DFT results

| Formula | Symmetry | Case | Theory | Strain energy Es [meV/atom] | Half-trace of the in-plane stress tensor (compression negative) [GPa] |
|---|---|---|---|---|---|
| SiC | P-6m2 | -1.5% biaxial strain in the (0001) plane | LDA | 14.45 | -11.99 |